{"formula": "Cs3TeO4F", "sg": "No. 215", "case": "point defect Cl_O, sublattice concentration 1/16", "xc": "DFT (PBEsol)", "theoretical E_LUMO − E_HOMO [eV]": 0.493}
{"formula": "ordered In0.5Al0.5As0.5Sb0.5", "sg": "No. 6", "case": "point defect Se_Sb (next to 1 Al and 3 In), sublattice concentration 1/6", "xc": "DFT (PBEsol)", "theoretical E_LUMO − E_HOMO [eV]": 0.000}
{"formula": "Au4Hf2ZrSn4", "sg": "I-42m", "case": "neutral Au interstitial, 33-atom cell", "xc": "r²SCAN+rVV10", "theoretical E_LUMO − E_HOMO [eV]": 0.000}
{"formula": "Ta4Ni5Sn5", "sg": "I-4", "case": "neutral Ar interstitial, 28-atom cell", "xc": "DD-RSH-CAM", "theoretical E_LUMO − E_HOMO [eV]": 0.177}